Computed values

Calculations on BaAg(CN)$_3$ (space group P4/nmm, No. 129) with DFT (r2SCAN) yield a computed energy band gap of 1.59 eV.

With r2SCAN+rVV10, we obtain for KBrO$_3$ (space group R3m, No. 160) a computed energy band gap of 4.01 eV.

With DFT (PBE), we obtain for ordered AgBi$_3$Te$_{2.5}$S$_{2.5}$ (space group Pm, No. 6) a computed energy band gap of 0.47 eV.

With hybrid DFT (HSE06), we obtain for Cs2CuSb (space group Cmcm) a computed energy band gap of 1.89 eV.